Calculated properties

compound  symmetry  case  method  result
RhSrSi$_{3}$  I4mm, #107  -  OFR2  E$_{form}$ -0.61 eV per atom
V$_{6}$Pb$_{2}$BaO$_{18}$  C2, #5  -  r²SCAN  lowest Γ-point phonon frequency excluding acoustic modes (imaginary reported as negative) 31.75 cm^-1
ordered Mg$_{0.25}$Cd$_{0.75}$Se  P$\bar{4}$3m, #215  at the lattice parameters of MgCd$_{3}$S$_{4}$  r²SCAN  mean nearest-neighbour distance 2.488 Å; mean distance between the selenium site and the 4 closest atoms 2.524 Å
Sn$_{4}$Cu$_{3}$  C2/m, #12  +1.12% shear deformation between [100] and [010]  r²SCAN  electronic density of states near the Fermi level (within about 0.2 eV) 0.340 states/eV per atom; E$_{strain}$ 0.271 meV atom⁻¹; shearing stress (τ) 0.379 GPa